DFT results

tetragonal BiIn$_4$Te$_3$ (I4/mmm) by r²SCAN+rVV10 → formation energy from the elements -0.31 eV per atom
(001)-oriented tetragonal NaAl$_{12}$ surface (I4/mmm), slab: large by r2SCAN meta-GGA → r²SCAN ΔE$_{ads}$(O) -1.756 eV
MnV2O5 (Cmcm) by r²SCAN+U → crystal density 3.73 g/cm3, E$_{compound}$ − E$_{competing}$ phases 15 meV atom⁻¹
monoclinic CaMnI$_4$ (C2/m) by HSE06 hybrid DFT → computed E$_g$ 3.86 eV
Ta5Si3N (P63/mcm), (0001) surface by r2SCAN meta-GGA → surface energy σ 2.40 J/m²
Y2Rh2Ga (Immm), (112) surface by r2SCAN meta-GGA (remark: on (112), C next to Y, H to Rh and Y) → CH$_4$ dissociation barrier starting from the gas-phase molecule at the r2SCAN level 0.677 eV, ΔE‡_diss(CH$_4$*, r²SCAN) 0.92 eV, E$_{TS}$ for CH$_4$ dissociation in r2SCAN 0.68 eV, adsorption energy ΔE$_{ads}$ of CH$_4$ dissociated into neighboring fragments, calculated with r2SCAN -0.41 eV
Sc7W12ReO48 (P1) by HSE06 hybrid DFT → computed E$_g$ 1.11 eV
monoclinic MgZn$_2$Se$_3$ (Cc) by derived from HSE06, and from the study of doping limits (r²SCAN+rVV10, against HSE06's band edges) → energy difference between the n-type and p-type doping limits 3.02 eV